We ran PBEsol on r2SCAN+rVV10 geometries on the 10-cation-layer α-Ga2O3(10-10) slab (corundum, R-3c) in vacuum (indexing cell 5.0 Å × 5.0 Å × 13.4 Å, H2O uptake of 7 per 67 Å² per side) (remark: not checked against measurements; some molecules are loosely bound and turn easily; sensitive to the arrangement of H) and found that its magnitude of the difference between its faces' vacuum levels is 0.78 eV.